DFT results

DFT (r2SCAN) run on SrAuIn (Pnma) finished: center of gravity of the occupied Au d-projected DOS = -4.78 eV